Compound  System  Method  Remark  Result
gas-phase reaction Ru(cyclo[CHCHCHCHN])(EtCp) + SiH(NH2)3 → RuH(cyclo[CHCHCHCHN]) + Si(NH2)3(cyclo[C(CH2CH3)CHCHCHCH])  second reactant: a molecular model of a hydride on nitride; surface modeled: silicon nitride  PW6B95-D3(BJ)//ωB97X-D3(BJ)  not checked against measurements  enthalpy of reaction at 298 K 357.2 kJ/mol
gas-phase abstraction Ru(PhEt)(chd) + CH3 → Ru(cyclo[C(CH2CH2)CHCHCHCHCH])(chd) + CH4  PhEt: ethylbenzene, chd: 1,3-cyclohexadiene  PW6B95-D3(BJ)//ωB97X-D3(BJ)  the same calculation in ωB97M-V missed its lab check on transition metals' reaction enthalpies  enthalpy of reaction at 298 K -20.6 kJ/mol
the gas-phase reaction RhCl3 → RhCl2 + Cl  -  CCSD(T)//PBE0-D3(BJ)  not checked against measurements; a ground state's spin is unsure; the program warned about an electronic state  reaction enthalpy at 298 K 244.5 kJ/mol
the gas-phase ligand exchange Nb((CH3)3CN)(N(CH3)2)3 + AlCl3 → Nb((CH3)3CN)(N(CH3)2)2Cl + Al(N(CH3)2)Cl2  -  PBE0-D3(BJ)//ωB97X-D3(BJ)  not checked against measurements  enthalpy of reaction at 298 K -49.1 kJ/mol
gas-phase reaction GaMe2(OtBu) → GaMe2(OH) + Me2C=CH2  -  PBE0-D3(BJ)  not checked against measurements  reaction enthalpy at 298 K 60.9 kJ/mol; reaction entropy change at 298 K, 1 bar 184 J/(mol K)
gas-phase reaction BCl2(NHiPr) → BCl2(NH2) + propene  -  ωB97M(2)//PBE0-D3(BJ)  not checked against measurements  reaction enthalpy at 298 K 78.5 kJ/mol
gas-phase reaction Pb(NEt2)2 → PbH(NEt2) + EtN=CHMe  -  ωB97M-V//PBE0-D3(BJ)  not checked against measurements  reaction enthalpy at 298 K 78.0 kJ/mol; reaction free energy at 298 K and 1 bar 21 kJ/mol; reaction free energy at 500 K and 1 bar -21 kJ/mol; reaction free energy at 700 K and 1 bar -63 kJ/mol
gas-phase reaction Ti(C5Me5)(OiPr)3 → Ti(C5Me5)(OH)(OiPr)2 + propene  -  ωB97M(2)//PBE0-D3(BJ)  not checked against measurements  reaction enthalpy at 298 K 78.7 kJ/mol
the gas-phase reaction In(NEt2)3 → In(NHEt)(NEt2)2 + C2H4  -  ωB97M-V//PBE0-D3(BJ)  not checked against measurements  reaction enthalpy at 298 K 77.4 kJ/mol; reaction free energy at 298 K and 1 bar 27 kJ/mol; reaction free energy at 500 K and 1 bar -8 kJ/mol; reaction free energy at 700 K and 1 bar -44 kJ/mol
the gas-phase reaction ZrEt4 + H2S → ZrEt3(SH) + C2H6  -  CCSD(T)//PBE0-D3(BJ)  not checked against measurements  reaction enthalpy at 298 K -158.0 kJ/mol
gas-phase reaction YI3 + H2O → YI2(OH) + HI  -  PBE0-D3(BJ)  not checked against measurements  reaction enthalpy at 298 K 30.4 kJ/mol; reaction entropy change at 298 K, 1 bar 13 J/(mol K)
gas-phase reaction Ir(hfac)(chd) + H2 → IrH(chd) + Hhfac  chd: 1,3-cyclohexadiene, hfac: hexafluoroacetylacetonato  PBE0-D3(BJ)  not checked against measurements  reaction enthalpy at 298 K 169.0 kJ/mol; reaction entropy change at 298 K, 1 bar 83 J/(mol K)
gas-phase protolysis RuCp2 + CH3OH → Ru(CH3O)Cp + CpH  -  ωB97M-V//ωB97X-D3(BJ)  this method missed its lab check on transition metals' reaction enthalpies  enthalpy of reaction at 298 K 257.6 kJ/mol; ΔG of reaction at 100 °C and 1 bar 233.1 kJ/mol; ΔG of reaction at 200 °C and 1 bar 227.3 kJ/mol; ΔG of reaction at 300 °C and 1 bar 221.7 kJ/mol; ΔG of reaction at 400 °C and 1 bar 216.2 kJ/mol
gas-phase abstraction Ni(acac)2 + H → Ni(CH3C(O)CHC(CH2)O)(acac) + H2  acac: acetylacetonate  ωB97M-V//ωB97X-D3(BJ)  this method missed its lab check on transition metals' reaction enthalpies; a ground state's spin is unsure  enthalpy of reaction at 298 K -37.2 kJ/mol; ΔG of reaction at 100 °C and 1 bar -43.3 kJ/mol; ΔG of reaction at 200 °C and 1 bar -45.4 kJ/mol; ΔG of reaction at 300 °C and 1 bar -47.6 kJ/mol; ΔG of reaction at 400 °C and 1 bar -49.8 kJ/mol
the gas-phase reaction cyclo[C(C(CH2)(CH3))CHCHC(CH3)CHCH] → cyclo[C(C(CH2)2)CHCHC(CH3)CHCH] + H  -  CCSD(T)//PBE0-D3(BJ)  the program warned about an electronic state  reaction enthalpy at 298 K 375.4 kJ/mol
the gas-phase ligand exchange BBr3 + Si2H6 → BHBr2 + SiH3SiH2Br  -  CCSD(T)//ωB97X-D3(BJ)  not checked against measurements  enthalpy of reaction at 298 K -21.2 kJ/mol
gas-phase silylation Pt(MeCp)(CH3)3 + SiH4 → Pt(MeCp)(SiH3)(CH3)2 + CH4  -  ωB97M-V//ωB97X-D3(BJ)  not checked against measurements  enthalpy of reaction at 298 K -124.3 kJ/mol; ΔG of reaction at 100 °C and 1 bar -119.6 kJ/mol; ΔG of reaction at 200 °C and 1 bar -118.4 kJ/mol; ΔG of reaction at 300 °C and 1 bar -117.2 kJ/mol; ΔG of reaction at 400 °C and 1 bar -115.9 kJ/mol
gas-phase reaction Te(vinyl)2 → TeH(vinyl) + C2H2  -  PBE0-D3(BJ)  not checked against measurements  reaction enthalpy at 298 K 169.5 kJ/mol; reaction entropy change at 298 K, 1 bar 150 J/(mol K)
the gas-phase reaction MoOF4 + Si(OCH3)(OSiH3)3 → MoO(CH3O)F3 + SiF(OSiH3)3  second reactant: a molecular model of a methoxy group; surface modeled: silica  CCSD(T)//ωB97X-D3(BJ)  not checked against measurements  enthalpy of reaction at 298 K -47.3 kJ/mol
gas-phase conversion of BCl₃ to BCl₂NH₂ via protonolysis by NH₃ with release of HCl  -  PBE0-D3(BJ)//ωB97X-D3(BJ)  -  enthalpy of reaction at 298 K -52.5 kJ/mol
gas-phase reaction TaMe5 + H2O → TaMe4(OH) + CH4  -  CCSD(T)//PBE0-D3(BJ)  not checked against measurements  reaction enthalpy at 298 K -175.5 kJ/mol
gas-phase reaction Al(N(CH3)2)2(CH3) → Al(N(CH3)2)(CH3) + N(CH3)2  -  ωB97M(2)//PBE0-D3(BJ)  not checked against measurements  reaction enthalpy at 298 K 387.1 kJ/mol
gas-phase silylation Pt(acac)2 + Si2H6 → Pt(SiH3)(acac) + SiH3OC(CH3)(CHC(CH3)(O))  acac: acetylacetonate  ωB97M-V//ωB97X-D3(BJ)  not checked against measurements; a species has a lower, rearranged form  enthalpy of reaction at 298 K 49.1 kJ/mol; ΔG of reaction at 100 °C and 1 bar 26.2 kJ/mol; ΔG of reaction at 200 °C and 1 bar 20.2 kJ/mol; ΔG of reaction at 300 °C and 1 bar 14.1 kJ/mol; ΔG of reaction at 400 °C and 1 bar 8.0 kJ/mol
gas-phase reaction CHCCHCCF2 → CHCCCCF2 + H  -  PBE0-D3(BJ)  -  reaction enthalpy at 298 K 319.5 kJ/mol; ΔS at 298 K and 1 bar 117 J/(mol K)
the gas-phase reaction HfCpCl3 + Si(OH)3(Si(OH)3) → Hf(Si(OH)3)CpCl2 + SiCl(OH)3  second reactant: a molecular model of an oxygen vacancy, which is an Si-Si bond; surface modeled: silica  ωB97M-V//ωB97X-D3(BJ)  not checked against measurements  enthalpy of reaction at 298 K 71.6 kJ/mol; ΔG of reaction at 100 °C and 1 bar 71.4 kJ/mol; ΔG of reaction at 200 °C and 1 bar 71.8 kJ/mol; ΔG of reaction at 300 °C and 1 bar 72.3 kJ/mol; ΔG of reaction at 400 °C and 1 bar 72.8 kJ/mol
the gas-phase oxidative addition Mo(CO)5 + SiH4 → MoH(SiH3)(CO)5  -  r2SCAN-D4//ωB97X-D3(BJ)  the same calculation in ωB97M-V missed its lab check on transition metals' reaction enthalpies; a species has a lower, rearranged form  enthalpy of reaction at 298 K -16.3 kJ/mol
the gas-phase oxidative addition Pt(acac)2 + H2O → PtH(acac)2(OH)  acac: acetylacetonate  PW6B95-D3(BJ)//ωB97X-D3(BJ)  the same calculation in ωB97M-V missed its lab check on transition metals' reaction enthalpies; a species has a lower, rearranged form  enthalpy of reaction at 298 K 114.0 kJ/mol
gas-phase reaction SiH3(NEt2) → SiH(NEt2) + H2  -  CCSD(T)//PBE0-D3(BJ)  -  reaction enthalpy at 298 K 143.9 kJ/mol
gas-phase reaction Ni(iPr-dad)2 → Ni(iPr-dad) + iPr-dad  iPr-dad: 1,4-diisopropyl-1,4-diazabutadiene  r2SCAN+rVV10//PBE0-D3(BJ)  not checked against measurements; a ground state's spin is unsure  reaction enthalpy at 298 K 289.7 kJ/mol
gas-phase protolysis Rh(C2H4)2Cp + HCl → Rh(C2H4)2Cl + CpH  -  PW6B95-D3(BJ)//ωB97X-D3(BJ)  the same calculation in ωB97M-V missed its lab check on transition metals' reaction enthalpies  enthalpy of reaction at 298 K 87.3 kJ/mol
gas-phase reaction Pt(CH3)3Cp → Pt(cyclo[CCHCHCHCH])(CH3)2 + CH4  -  optB88-vdW//PBE0-D3(BJ)  not checked against measurements  reaction enthalpy at 298 K 122.2 kJ/mol
gas-phase ligand exchange between TiI₄ and SiCl₄ to form TiClI₃ and SiCl₃I  -  ωB97M-V//ωB97X-D3(BJ)  not checked against measurements  enthalpy of reaction at 298 K 8.0 kJ/mol; ΔG of reaction at 100 °C and 1 bar -3.4 kJ/mol; ΔG of reaction at 200 °C and 1 bar -6.6 kJ/mol; ΔG of reaction at 300 °C and 1 bar -9.9 kJ/mol; ΔG of reaction at 400 °C and 1 bar -13.2 kJ/mol